Task: estimate the WC result for In2Al4Sb3As3 (space group Cm).
Answer: computed lowest direct band-gap energy E_dir 0.334 eV

Q: What does HSE06@PBE give for ordered Ge0.2Si0.8 (space group C2/m)?
A: The computed lowest direct band-gap energy E_dir is 1.481 eV.

Q: What does r2SCAN give for ordered GaSe0.5S0.5 (space group P-6m2)?
A: The computed lowest direct band-gap energy E_dir is 1.511 eV.

Task: estimate the HSE06@PBE result for ordered Hf0.75Zr0.25O2 (space group P-4m2) (6 GPa).
Answer: computed lowest direct band-gap energy E_dir 6.463 eV